Simulation summary

In2AlGa3As4P2 in Cm, No. 8 by GFN1-xTB (tight binding) -> excess enthalpy over a mechanical mixture of P3m1 InAl2As2P and P3m1 InGa2As2P -21.68 meV/atom